Calculated properties

formula, case, theory, "nearest-neighbour Ba–O distance, charge state +3 [Å]", barium displacement from the lattice site in the +3 charge state [Å], "nearest-neighbour Ba–O distance, charge state +1 [Å]", barium displacement from the lattice site in the +1 charge state [Å], "nearest-neighbour Ba–O distance, charge state -1 [Å]", barium displacement from the lattice site in the -1 charge state [Å]
C-type O3Sc2, "substitutional Ba impurity at the Sc site, at the 8a Wyckoff position with 6 O nearest neighbours, average distance 2.12 Å", DD-RSH-CAM, 2.44, 0.20, 2.45, 0.41, 2.44, 0.41